Computed values

PET-OMAD-S (machine-learned potential) gives the ThCr2Si2-type Rh2BaAs2 (101) surface (7.7 Å slab) a specific surface energy of 0.90 J m⁻². PBEsol gives the Bi3Se2S (11-20) surface (P-3m1) (9.0 Å slab) a specific surface energy of 0.42 J m⁻². r²SCAN predicts that the orthorhombic MnP (001) surface (5.8 Å slab) (remark: doubtful: it includes the strain energy of another functional's geometry) has a specific surface energy of 1.56 J m⁻². MS2 predicts that the ordered Zr0.5Hf0.5O2 (010) surface (P2_1/m) (3.4 Å slab) (remark: doubtful: it includes the strain energy of another functional's geometry) has a specific surface energy of 1.08 J m⁻². PET-MAD-S 1.6 (machine-learned potential) gives the (100) surface of LaIrSi3 (I4mm) (4.3 Å film) a specific surface energy of 1.31 J m⁻². PBE+rVV10L gives the Ta2O5 (010) surface (Cmmm) (13.1 Å slab) (remark: doubtful: it includes the strain energy of another functional's geometry) a specific surface energy of 0.79 J m⁻². PBE gives the NbTa2C3 (001) surface (Immm) (14.3 Å slab) a specific surface energy of 3.30 J m⁻². PET-OMat-S (machine-learned potential) predicts that the (010) surface of TaNbN2 (Pmm2) (10.3 Å film) has a specific surface energy of 2.64 J m⁻². LDA predicts that the (11-20) surface of wurtzite ZnO (P63mc) (4.9 Å film) (remark: doubtful: it includes the strain energy of another functional's geometry) has a specific surface energy of 1.19 J m⁻². PBEsol predicts that the NbTiO4 (010) surface (Cmmm) (6.8 Å slab) has a specific surface energy of 0.63 J m⁻². rVV10 gives the rock-salt PbSe (110) surface (6.6 Å slab) (remark: doubtful: it includes the strain energy of another functional's geometry) a specific surface energy of 0.71 J m⁻². PBE gives the (10-10) surface of wurtzite AlN (P63mc) (16.3 Å film) a specific surface energy of 2.17 J m⁻². PBE gives the 6R-CaSi2 (11-20) surface (7.8 Å slab) a specific surface energy of 0.89 J m⁻². PBE predicts that the (001) surface of zabuyelite (Li2CO3) (C2/c) (5.6 Å film) (remark: doubtful: it includes the strain energy of another functional's geometry) has a specific surface energy of 0.18 J m⁻². RPBE+D3 predicts that the BeO (001) surface (P4_2/mnm) (9.4 Å slab) (remark: doubtful: it includes the strain energy of another functional's geometry) has a specific surface energy of 2.48 J m⁻². PBEsol gives the (100) surface of HfCoNiSi2 (I-4m2) (7.4 Å film) a specific surface energy of 2.59 J m⁻². r²SCAN predicts that the In6PN5 (10-10) surface (P31m) (10.9 Å slab) has a specific surface energy of 1.38 J m⁻². LDA gives the (111) surface of NaTh3 (Pm-3m) (14.3 Å film) (remark: doubtful: it includes the strain energy of another functional's geometry) a specific surface energy of 0.97 J m⁻². PBE predicts that the VTa2C3 (010) surface (Immm) (6.5 Å slab) (remark: doubtful: it includes the strain energy of another functional's geometry) has a specific surface energy of 1.50 J m⁻². r²SCAN gives the (010) surface of TaVO5 (P21/m) (9.3 Å film) a specific surface energy of 0.79 J m⁻². PBEsol predicts that the (100) surface of LiMnAs (P4/nmm) (7.6 Å film) (remark: not the ground state) has a specific surface energy of 0.88 J m⁻². PET-OMat-S+D3(BJ) (machine-learned potential) predicts that the AlGaY2N4 (010) surface (Cm) (8.7 Å slab) has a specific surface energy of 1.00 J m⁻². PET-OMat-S (machine-learned potential) gives the Cu3Au-type Pt3V (111) surface (4.5 Å slab) a specific surface energy of 1.47 J m⁻². PBEsol predicts that the AuPd2 (001) surface (Cmcm) (4.0 Å slab) has a specific surface energy of 1.72 J m⁻². MACE-MPA-0 (machine-learned potential) gives the AgKSiO3 (001) surface (C2/c) (7.5 Å slab) a specific surface energy of 0.14 J m⁻². PBEsol predicts that the B11 AgZr (110) surface (4.9 Å slab) has a specific surface energy of 1.60 J m⁻². rVV10 gives the IrRu (11-20) surface (P-6m2) (9.6 Å slab) (remark: doubtful: it includes the strain energy of another functional's geometry) a specific surface energy of 3.45 J m⁻². MACE-MPA-0 (machine-learned potential) predicts that the CsCl-type AlRu (110) surface (8.4 Å slab) has a specific surface energy of 2.28 J m⁻². PBE gives the (001) surface of rock-salt ZrC (Fm-3m) (7.0 Å film) (remark: doubtful: it includes the strain energy of another functional's geometry) a specific surface energy of 1.60 J m⁻². When ZrC (Fm-3m) is measured, the mean surface energy is 0.9 J/m². optB88-vdW predicts that the NbTiN2 (001) surface (I4_1/amd) (10.7 Å slab) (remark: doubtful: it includes the strain energy of another functional's geometry) has a specific surface energy of 1.56 J m⁻². WC gives the (110) surface of Ru2GaAl (P4/mmm) (6.3 Å film) (remark: doubtful: it includes the strain energy of another functional's geometry) a specific surface energy of 2.17 J m⁻². PBE gives the (110) surface of W (Im-3m) (6.7 Å film) (remark: doubtful: it includes the strain energy of another functional's geometry) a specific surface energy of 3.40 J m⁻². Experimentally, W (Im-3m) has a mean surface energy of 2.9 J/m² (crystal-vapour).